DFT-r2SCAN gives an Au_Zn center in ZnO (net charge -1 e) (remark: such values missed their lab check, which had only other elements) an initial-state Zn 2p core-level shift ΔEB with respect to the perfect crystal for the atom at 2.7 Å from the defect centre of -0.26 eV, a mean initial-state Zn 2p binding energy shift of 3 atoms at 2.8 Å from the defect centre, relative to the pristine crystal of -0.26 eV, a mean initial-state Zn 2p binding energy shift of 3 atoms at 3.4 Å from the defect centre, relative to the pristine crystal of -0.53 eV, a mean initial-state Zn 2p binding energy shift of 2 atoms at 3.5 Å from the defect centre, relative to the pristine crystal of -0.39 eV, a mean initial-state Zn 2p binding energy shift of 2 atoms at 3.8 Å from the defect centre, relative to the pristine crystal of -0.56 eV and an initial-state Zn 2p core-level shift ΔEB with respect to the perfect crystal for the atom at 3.9 Å from the defect centre of -0.59 eV.
DFT-r2SCAN predicts that the Mg_Zn–Zn_Ga pair in InGaZnO4 (P2/m) (Ga/Zn row ordering, q = -1) (remark: such values missed their lab check, which had only other elements) has an initial-state Zn 2p core-level shift ΔEB with respect to the perfect crystal for the atom at 1.6 Å from the defect centre of -0.53 eV, a gallium 2p initial-state core-level shift (CLS) in binding energy with respect to the pristine crystal, for the one atom with the lower value among 2 inequivalent types 2.8 Å from the center of the defect of -0.61 eV, an initial-state Ga 2p core-level binding energy shift relative to the pristine crystal for an atom 2.8 Å from the defect center (higher value of 2 inequivalent site types at that distance) of -0.40 eV, a zinc 2p initial-state core-level shift (CLS) in binding energy with respect to the pristine crystal, for the one atom with the lower value among 2 inequivalent types 2.8 Å from the center of the defect of -0.54 eV, an initial-state Zn 2p core-level binding energy shift relative to the pristine crystal for an atom 2.8 Å from the defect center (higher value of 2 inequivalent site types at that distance) of -0.36 eV and an initial-state Zn 2p core-level shift ΔEB with respect to the perfect crystal for the atom at 3.7 Å from the defect centre of -0.38 eV.